compound & case & method & remark & desorption energy of the etch product [eV] \\
\hline
(10-14) surface of MgCl2 & reaction Mg(acac)* + Cl* → Mg vacancy + MgCl(acac)(g) at a top Mg atom (originally bonded to 5 Cl), 1.56 nm² supercell & r2SCAN+rVV10 & not checked against measurements & 2.83 \\
fluorinated α-Al2O3 (0001) surface with an F coverage of 10.2 nm⁻² & reaction Al(PMe3)2* + 3 F* → Al vacancy + AlF3(PMe3)2(g) at a top Al atom (originally bonded to 3 F and 3 O), restructured surface, 1.37 nm² supercell & rev-vdW-DF2//r2SCAN+rVV10 & not checked against measurements; a state may be metastable; the starting site has a lower form; the surface has many rebuilt forms, and lower ones may exist & 3.97 \\
bare (10-10) face of hexagonal wurtzite ZnO & reaction ZnCl2(DME)* + 2 H* (on O) → Zn vacancy holding 2 H + ZnCl2(DME)(g) (DME = 1,2-dimethoxyethane) at a top Zn atom (originally bonded to 3 O), 1.34 nm² supercell & RPBE//r2SCAN+rVV10 & not checked against measurements; a state may be metastable & 1.17 \\
fluorinated monoclinic HfO2(-111) surface at a F coverage of 18.3 nm⁻² & reaction Hf(CH3CN)* + 4 F* → Hf vacancy + HfF4(CH3CN)(g) at a top Hf atom (originally bonded to already come out onto the surface, 6.3 Å from its site, and has 6 F), restructured surface, 1.31 nm² supercell & r2SCAN+rVV10 & not checked against measurements; the surface has many rebuilt forms, and lower ones may exist; the surface is metastable, as it has a lower form & 3.36 \\
bare bixbyite In2O3(111) & reaction InCl3(NMe3)* + 3 H* (on O) → In vacancy holding 3 H + InCl3(NMe3)(g) at a top In atom (originally bonded to 5 O), 1.78 nm² cell & ωB97M-V//r2SCAN+rVV10 & not checked against measurements; a state may be metastable; the last uptake includes an O atom's return to its site & 2.64 \\
fluorinated (010)-oriented beta-phase Ga2O3, fluorine areal density 11.6×10¹⁴ cm⁻² & reaction Ga(PMe3)* + 3 F* → Ga vacancy + GaF3(PMe3)(g) at a top Ga atom (originally bonded to 3 F and 2 O), 1.37 nm² supercell & RPBE//r2SCAN+rVV10 & not checked against measurements; the surface is metastable, as it has a lower form & 2.17 \\
fluorinated monoclinic ZrO2(-111) surface at a F coverage of 18.0 nm⁻² & reaction ZrI3* + F* → Zr vacancy + ZrFI3(g) at a top Zr atom (originally bonded to already come out onto the surface, 6.4 Å from its site, and has 6 F), restructured surface, 1.33 nm² supercell & ωB97M-V//r2SCAN+rVV10 & not checked against measurements; the surface has many rebuilt forms, and lower ones may exist; the surface is metastable, as it has a lower form & 2.43 \\
amorphous-phase AlF3 & reaction Al* + 3 F* → Al vacancy + AlF3(g) at a top Al atom (originally bonded to 5 F), 1.39 nm² supercell & RPBE//r2SCAN+rVV10 & not checked against measurements; one site of one small amorphous model & 2.43 \\